formula  symmetry  method  remark  magnetic moment per atom [μB per atom]
HfBi$_2$  P-3m1, #164  r2SCAN+D4  -  0.00
Zn$_4$Te$_3$Se  P-43m, #215  r2SCAN+rVV10  -  0.00
NpNiIr  Imma  DFT (r2SCAN)  the magnetic order is undecided  1.18
CaCd4Te5  P3m1  DFT (PBEsol)  -  0.00
TlAgTi4(PO4)6  R-3, rhombohedral  hybrid DFT (HSE06)  -  0.00
Ti$_4$NbSiSb$_2$  I4/mcm, #140  DFT (r2SCAN)  -  0.00
BaBi$_2$O$_6$  P-31m, #162  DFT (PBEsol)  -  0.00
TaCuAl$_2$  P4/mmm, #123  DFT (r2SCAN)  -  0.00
CuPtPS$_2$  Cmc2$_1$, #36  r2SCAN+rVV10  -  0.00
Ba2O  P4/nmm  DFT (r2SCAN)  -  0.00
NdNi2Ge2  I4/mmm, no. 139  DFT (r2SCAN)  4f moments left out  0.00
VS$_5$  C2/c, #15  r2SCAN+rVV10  -  0.00